r2SCAN gives Nb2Co3Ga(0001) (space group P63/mmc) a surface energy of 2.39 J/m^2.

PBEsol gives AgCd7 (space group P-6m2) a bulk modulus K of 70 GPa.

r²SCAN+U gives BaCuZnF7 (space group P21/c) a maximum on-site magnetic moment of 1.21 Bohr magnetons, a magnetic polarization J of 0.00 T and an energy of the lowest non-ferromagnetic order relative to the ferromagnetic state of -1 meV per magnetic atom.

Boltzmann equation in r²SCAN+rVV10, with S's mass set to 79 predicts that Cd3ZnS4 (space group I-42m) (temperature: 300, mass of: S, mass: 79.0) has a directionally averaged κ_L at 300 K from the r2SCAN phonon BTE with one element's mass altered of 5.97 W m-1 K-1, a largest principal value of the r2SCAN BTE lattice thermal conductivity tensor at 300 K with the mass of one element artificially altered of 6.15 W m-1 K-1, a lattice thermal conductivity along the least conductive direction at 300 K (BTE, r2SCAN, one element's atomic mass modified) of 5.62 W m-1 K-1, a lattice thermal conductivity anisotropy κ_max/κ_min at 300 K with one element's mass changed (BTE, r2SCAN) of 1.09, an isotopically pure average lattice thermal conductivity at 300 K (r2SCAN, BTE, one element's mass changed) of 6.05 W m-1 K-1 and a mean relative phonon linewidth at 300 K (BTE, r2SCAN, one element's mass changed) of 1.93 %.

r2SCAN gives Y2Mn5Co12 (space group R3m) a bulk modulus K of 125 GPa.

r2SCAN predicts that Sr3N2 (space group Ia-3) has a density ρ of 4.20 g/cm3, an E_hull (compound itself excluded from the hull) of 20 meV atom⁻¹ and a cohesive energy per atom of 3.65 eV per atom.

r²SCAN+rVV10 gives CaPb3Te4 (space group R-3m) a calculated bandgap energy of 1.30 eV.

the Boltzmann equation for a metal (on r²SCAN's electron-phonon coupling, with PBEsol's spin-orbit correction) predicts that Sc3TlO (space group Pm-3m) has an electron mean free path λ at 300 K (r2SCAN, with any SOC correction) of 4.5 nm, a ρ_ph(300 K) of 34.84 micro-ohm cm, a line resistivity at 8 nm linewidth and 300 K (square cross-section, r2SCAN with any spin-orbit coupling correction) of 47.5 micro-ohm cm, a τ_Drude (300 K, r2SCAN, SOC-corrected where applicable) of 12.0 fs, a ratio of worst-direction to best-direction resistivity in r2SCAN, after any SOC correction of 1.00 and a phonon-limited resistivity at 300 K along the most conductive direction (r2SCAN, with any spin-orbit correction) of 34.84 micro-ohm cm.

r2SCAN predicts that Sr5Ga2 (space group C2/c) has a bulk modulus K of 19 GPa.

r²SCAN+rVV10 predicts that AgSbS16F6 (space group C2/c) has a shear modulus G of 7 GPa and a Young's modulus (Y) of 18 GPa.

AMSET without the carriers' screening of phonons (r²SCAN's bands fitted to HSE06's, with spin-orbit coupling) gives CaBi2O4 (space group C2/m) a μ_e (AMSET, 900 K) of 5 cm²/(V s), an AMSET-calculated power factor (PF) at 900 K, maximised over electron concentration of 2.8 μW/(cm K²), a Seebeck coefficient calculated with AMSET at 900 K and an electron concentration of 10¹⁹ cm⁻³ of -368 uV/K, a maximum figure of merit zT under electron doping at 900 K using an assumed lattice thermal conductivity of 0.20, an AMSET electron mobility along the second-best axis at 900 K of 6 cm²/(V s) and a polar optical phonon scattering rate of electrons in the pure crystal at 900 K of 625.8 per ps.

r²SCAN, with independent particles predicts that NiAs-type BeTe (space group P63/mmc) has an imaginary refractive index k of the film at 193 nm of 2.86, a film refractive index at 193 nm of 1.22 and an absorber thickness for OD = 3 at λ = 193 nm of 38 nm.